When a Br atom (bonded to Ti of the surface) of adsorbed atomic Br on bare, unpassivated (100) TiN (surface concentration Γ = 0.86 nm⁻²) is calculated with r²SCAN+rVV10, the adsorbate–substrate bond distance d(Br–Ti) is 2.54 Å and the z − z(top heavy atom of the adsorbate-free surface) is 2.6 Å.